Compound, Method, Remark, Result
the reaction Co(Cp)* + O* → Co* + cyclo[CH(O)CHCHCHCH]* on Co(0001), rev-vdW-DF2, "the saddle is only one stage's, and another may be higher; a lower path, on which other bonds change too, may exist; DFT didn't follow the whole path", Co-C bond length in the transition state (breaking bond) 2.07 angstrom; r(C···O) of the newly forming bond in the transition structure 1.83 angstrom; TS imaginary mode frequency with a frozen slab (absolute value) 411 cm^-1; net Bader charge of the adsorbate at the transition state -1.18 e; zero-point energy contribution to the forward activation barrier -0.14 eV
Co(CH2CHCH2)(CO)3* + H* → Co(CO)3* + CH3CHCH2* step on the (100) surface of CoSi with mixed Co/Si termination, rev-vdW-DF2, "the saddle is only one stage's, and another may be higher; DFT didn't follow the whole path", Co-C bond length in the transition state (breaking bond) 2.06 angstrom; r(C···H) of the newly forming bond in the transition structure 1.73 angstrom; TS imaginary mode frequency with a frozen slab (absolute value) 665 cm^-1; net Bader charge of the adsorbate at the transition state -0.60 e; zero-point energy contribution to the forward activation barrier -0.02 eV
decomposition of adsorbed Co(cyclo[CCHCHCHCH]) to an adsorbed cobalt atom and adsorbed cyclo[CCHCHCHCH] on the CoAl(110) surface terminated by both aluminum and cobalt, rev-vdW-DF2, the saddle has no imaginary mode on a rigid slab, Co-C bond length in the transition state (breaking bond) 2.81 angstrom; net Bader charge of the adsorbate at the transition state -1.24 e; zero-point energy contribution to the forward activation barrier -0.07 eV